First-principles data

PET-OMAD-S (machine-learned potential) predicts that orthorhombic Ta2ReMoP4 [No. 25] has a cell volume per atom of 14.6 Å³/atom. GGA-PBEsol predicts that monoclinic ZrSi2N4 [No. 6] has a density ρ of 3.981 g/cm3, an average nearest-neighbour interatomic distance of 1.792 Å, a lattice parameter a of 7.751 Å, a unit-cell parameter b of 3.065 Å, a lattice constant c of 7.812 Å and a cell angle beta (conventional cell) of 113.8 °. GGA-PBE predicts that tetragonal ordered K0.5Na0.5TaO3 [No. 123] (remark: without LO-TO splitting) has a highest-frequency Γ mode without LO–TO splitting of 847 cm^-1. RPBE predicts that trigonal FeCoNi [No. 156] (+3.6% shear strain between [0001] and [1-100]) has a density of states N(E) averaged over approximately E_F ± 0.2 eV of 1.180 states/eV per atom, an average Fermi velocity of 2.513 10⁵ m/s, a spin polarization near the Fermi level of -72.63 % and a maximum spin magnetic moment on a single atom of 2.570 Bohr magnetons.